crystal  space group  system  theory  remark  log10 of the vacancies per host atom needed to trap half of the B (100 °C)  log10 of the vacancies per host atom needed to trap half of the B (400 °C)  log10 of the vacancies per host atom needed to trap half of the B (800 °C)
vanadium monocarbide (VC)  No. 225  B at a vacancy trap on the V sublattice  r²SCAN+rVV10 on rescaled r²SCAN geometries  not checked against measurements; run without spin, though r2SCAN would give the crystal moments; the lone vacancy reconstructs, with host C displaced off the lattice sites  -37.6  -21.0  -13.4
cobalt disilicide (CoSi2)  No. 225  one B atom captured by the Si monovacancy  RPBE on rescaled r²SCAN geometries  not checked against measurements; the lowest interstitial has a host atom off its site, which may take a high barrier to reach; in the undisturbed crystal it would dissolve less, bind to vacancies much more strongly and perhaps move faster  -16.7  -9.4  -5.9